Q: What does DFT (PBEsol) give for hexagonal LaYCl6 [P-6, no. 174] (remark: doubtful: the cell and its end members may not have kept one structure)?
A: The excess enthalpy over a mechanical mixture of P63/m LaCl3 and P63/m YCl3 is 11.16 meV/atom.

Q: What does DFT (PBEsol) give for cubic Ba2TiSnO6 [Fm-3m, no. 225]?
A: The excess enthalpy over a mechanical mixture of R3m BaTiO3 and R3m BaSnO3 is -6.990 meV/atom.

Q: What does GFN1-xTB (tight binding) give for triclinic TiMoWSnS8 [P-1, no. 2]?
A: The bulk modulus B0 is 31 GPa.

Task: estimate the DFT (PBEsol) result for the Zn_In defect in rhombohedral AlInO3 [R3c, no. 161] (1/8 substitution) (remark: doubtful: the moment doesn't fit the electron count, so bands are partly filled on this k-mesh).
Answer: total magnetic moment per cell 0.539 Bohr magnetons and maximum local spin moment 0.049 Bohr magnetons

Task: estimate the MACE-MPA-0 (machine-learned potential) result for trigonal In2BiTe3 [P-3m1, no. 164].
Answer: C44 17.78 GPa, Poisson's ratio (Hill) 0.323, aggregate compressional wave velocity VP 2.748 km s⁻¹, transverse wave speed cT in a polycrystalline solid 1.406 km s⁻¹ and elastic Debye temperature θD 145.2 K

Task: estimate the DFT (PBE) result for Ga substituting for Al in RuCuAl [F-43m] (1 in 8).
Answer: lattice parameter a 5.680 Å, avg. dopant–NN distance (4 neighbors) 2.456 Å and per-atom volume change ΔV/V0 0.038 %

Task: estimate the WC result for tetragonal barium orthostannate(001) surface [I4/mmm, no. 139] (6.7 Å thick).
Answer: VBM depth below vacuum 3.3 eV

Q: What does DFT (PBE) give for tetragonal Mo5As4(110) surface [I4/m, no. 87] (20.5 Å thick)?
A: The mean distance to the closest neighbouring atom is 2.537 Å, the distance between the top and bottom atomic planes of the slab is 18.56 Å and the smallest interatomic separation is 2.483 Å.

Q: What does SevenNet-0 (machine-learned potential) give for orthorhombic ordered Ta0.5Nb0.5P [Pmm2, no. 25]?
A: The volume per atom is 16 Å3/atom.

Task: estimate the SevenNet-0 (machine-learned potential) result for the P_O defect (site 1 of 4) in monoclinic Y2TaNbO8 [C2, no. 5] (1/16 substitution).
Answer: substitution energy E_sub 6.5 eV

Task: estimate the DFT (PBE) result for BaZrO3 [I4/mcm].
Answer: lattice parameter a 5.981 Å and unit cell dimension c 8.458 Å

Task: estimate the PBE+D3(BJ) result for monoclinic BiSb3S2Te4 [Cm, no. 8].
Answer: lattice parameter a 7.235 Å, b lattice parameter 4.181 Å and unit cell dimension c 19.38 Å

Q: What does PBE+D3(BJ) give for orthorhombic LiBiI4(110) surface [Imma, no. 74] (12.5 Å thick) (remark: doubtful: it includes the strain energy of another functional's geometry)?
A: The surface energy per unit area is 0.2 J m⁻².

Task: estimate the r²SCAN+D3(BJ) result for HfTiSe4 [C2/m].
Answer: lattice parameter a 13.77 Å, b lattice parameter 3.654 Å, unit cell dimension c 6.326 Å, D_calc 6.364 g/cm^3, mean distance to the closest neighbouring atom 2.585 Å and cell angle beta (conventional cell) 117.2 deg

Q: What does PBEsol+D3(BJ) give for a two-dimensional crystal of monoclinic SnGeS2Se2 [C2/m, no. 12] (number of layers: 2)?
A: The cleavage energy is 0.6 J m⁻².

Task: estimate the r2SCAN meta-GGA result for rhombohedral CoPtSi4(11-20) surface [R-3m, no. 166] (5.9 Å thick).
Answer: DOS within ~0.2 eV of EF 0.422 states/eV per atom